With r2SCAN meta-GGA, we obtain for a Ga dangling bond (backed by three N) after H addition, near the interface of Si$_3$N$_4$ on the polar faces of Al$_{0.25}$Ga$_{0.75}$N (cation-polar (0001) Al$_{0.25}$Ga$_{0.75}$N/Si$_3$N$_4$ interface #1, site 0.6 Å into Al$_{0.25}$Ga$_{0.75}$N) (remark: one site in one model; the defect moves or rebonds away from this site; a lower structure may be missing; not checked against measurements) a binding energy (positive if bound) relative to interstitial H 5.8 Å into the Al0.25Ga0.75N (Fermi level at the CBM of Al0.25Ga0.75N) of 1.42 eV.